Computed values

bare (-111)-oriented monoclinic HfO2 surface, one impact of a neutral 25 eV O atom, incidence along the surface normal, lateral distance 0.80 Å to the O atom 1.2 Å below the top and 1.59 Å to the Hf atom 1.2 Å below the top, slab temperature 0 K, at peak projectile force
functional: r²SCAN
remark: not checked against measurements; one trajectory, not a mean
E_pot relative to the resting slab plus the isolated projectile: 7.55 eV